## GaB4P5 (R3m)
PET-OMat-S (machine-learned potential) results
bulk modulus: 126 GPa

## Lu3Sb2Se2Y (Cm)
SevenNet-0 (machine-learned potential) results
lowest optical phonon at the zone centre (negative if imaginary): 45.45 cm⁻¹